r²SCAN+rVV10 run on otherwise hydrogen-covered silicon (001)-(2×1) surface, reaction SnH3* → SnH* + H2(g) (elimination from an adsorbed fragment; the group's H leaves with one of its own H atoms) at the two atoms of one dimer (Si-SnH3 and Si-H), 2.36 nm² supercell (remark: the surface rearranged as it relaxed) finished: R(H-H) in the transition-state geometry, new bond = 1.21 Å, TS bond length of the shorter of the two Sn–H bonds that are cleaved = 1.87 Å, transition-state interatomic distance of the Sn–H bond broken in the reaction, larger of two values = 1.96 Å, lower bound on the magnitude of the imaginary frequency at the transition state = 1094 1/cm